Simulation summary

overlayer of Al2O3 on (001)-oriented In0.5Ga0.5As terminated by cations, Ga dangling bond (backed by two As and one O) with added F (charge 0; at the interface; nearest its centre are F at 0.9 Å, Ga at 0.9 Å and O at 2.4 Å) in a stack; PBEsol on HSE06 geometries (remark: atoms' shifts narrowly missed their lab check; one small model of the interface; the alloy is an ordered stand-in); initial-state Ga 2p binding-energy shift caused by the defect (one atom 0.9 Å from the defect's centre): 0.14 eV; initial-state O 1s binding-energy shift caused by the defect (one atom 2.4 Å from the defect's centre): 0.10 eV; initial-state O 1s binding-energy shift caused by the defect (one atom 2.6 Å from the defect's centre): -0.23 eV; initial-state Al 2p binding-energy shift caused by the defect (one atom 2.7 Å from the defect's centre): -0.03 eV; initial-state As 3d binding-energy shift caused by the defect (one atom 2.8 Å from the defect's centre, the lower in value of 2 sorts there): 0.07 eV; initial-state As 3d binding-energy shift caused by the defect (one atom 2.8 Å from the defect's centre, the higher in value of 2 sorts there): 0.17 eV